Formula; System; Method; Remark; Result
wurtzite Ga0.75Sc0.25N with B on 8.33% of the cation sites; stress-free, one quasi-random Ga32Sc12B4N48 cell; HSE06 hybrid DFT; not checked against measurements; open-circuit LA velocity along c, vL^D 7.56 km/s
gas-phase reaction Al(NEt2)3 → Al(NEt2)2 + NEt2; -; r2SCAN-D4//PBE0-D3(BJ); not checked against measurements; BDE_298 349.5 kJ/mol
gas-phase oxidative addition of NH3 to Pt(CH3)2 to form PtH(CH3)2(NH2); -; PW6B95-D3(BJ)//ωB97X-D3(BJ); the same calculation in ωB97M-V missed its lab check on activation energies; enthalpic barrier at 298 K from infinitely separated reactants along the singlet reaction path 72.4 kJ/mol
InGaZnO4 with an amorphous structure; O atom (neighbours Zn at 1.95 Å (which has 6 O), Ga at 1.95 Å (6 O), Zn at 2.00 Å (5 O), In at 2.17 Å (7 O)), sample 7, generated by quenching, no defect introduced, smeared by 1 eV, energy axis anchored to the peak position measured for ZnO; LAK with a full core hole on r2SCAN geometries; "not checked against measurements; a learned potential made the glass"; "absolute height of the 1st of 3 peaks in the oxygen K-edge absorption spectrum 0.92 Mb; O K-edge XAS intensity at the top of peak 2 of 3 (as a cross section) 1.00 Mb; absolute height of the 3rd of 3 oxygen K-edge absorption peaks 0.34 Mb"
H3O⁺-promoted acid hydrolysis of the B–O bond of the B(OH)2–OSi(OH)3 cluster in water (model of borosilicate glass); no further explicit waters, etchant at 1 mol/L, associative path; ωB97M-V/SMD//B3LYP-D4; "this method missed its lab check; the change with temperature is unreliable; with so few waters the separated reactants lie too high, so the etchant seems too reactive"; "ΔG‡ at 80 °C (maximum rise in G from the reactants or any prior minimum) 76.9 kJ/mol; decadic logarithm of the Eyring–Polanyi rate per bond in s⁻¹ at 80 °C with etchant at 1 mol dm⁻³ 1.5; ΔG‡ at 160 °C (maximum rise in G from the reactants or any prior minimum) 84.9 kJ/mol; decadic logarithm of the Eyring–Polanyi rate per bond in s⁻¹ at 160 °C with etchant at 1 mol dm⁻³ 2.7"
Al–Cl bond cleavage (Al(N(CH3)2)2Cl* → Al(N(CH3)2)2* + Cl*) on the Al/Ir termination of IrAl(110); -; optB88-vdW//rev-vdW-DF2; this method puts whole depositions too far uphill; ΔE_rxn (species adsorbed separately) 0.37 eV
amorphous WO3 with an OH density of 4.1 nm⁻², as a model of native W oxide; reaction Mo(NtBu)2(NMe2)2 → Mo(NtBu)2(NMe2)* + NMe2* (Mo(NtBu)2(NMe2)2 = bis(tert-butylimido)bis(dimethylamido)molybdenum), 1.46 nm² supercell; rev-vdW-DF2//r2SCAN+rVV10; "not checked against measurements; one patch of a glass that a learned potential made"; energy of the adsorbed products relative to the separated reactants -1.20 eV
HN(CH3)2* → N(CH3)2* + H* on the Al-terminated Al3Ti(110) surface; -; RPBE//rev-vdW-DF2; not checked against measurements; ΔE_rxn (species adsorbed separately) 0.12 eV
the gas-phase dissociation SeH(SiMe3) → Se(SiMe3) + H; -; ωB97M-V//ωB97X-D3(BJ); not checked against measurements; bond dissociation energy D_0 3.24 eV
Σ33 (714)[11-2] symmetric tilt grain boundary in rock-salt TiN; -; r2SCAN meta-GGA; -; "shortest nitrogen-nitrogen distance 2.54 Å; nearest-neighbour N–Ti spacing (minimum) 1.91 Å; shortest titanium-titanium distance 2.71 Å"
gaseous Mo(CH2CHCH2)4; -; ωB97M-V//PBE0-D3(BJ); -; spin multiplicity (2S + 1) of the lowest-energy spin state 1
amorphous SiO2 with 4.1 OH per nm²; "reaction Ru(chd)(CO)3 → Ru(chd)(CO)2* + CO (Ru(chd)(CO)3 = tricarbonyl(1,3-cyclohexadiene)ruthenium) at a full inhibitor layer of butylphosphonic acid (bound by BuPO3H2 + OH* → PC4H10O3* + H2O; 3.4 per nm²), 1.45 nm² cell, gas at 10 Pa"; transition-state theory on r2SCAN+rVV10; "not checked against measurements; from a constrained structure, not a true saddle; one patch of a glass that a learned potential made; the slab has a lower form; with estimated vibrations"; "log10(ν / s⁻¹) of the reaction out of the adsorbed state at 250 °C 13.9; log k (base 10, k in s⁻¹) for the surface reaction from the adsorbed state at 250 °C -24.6"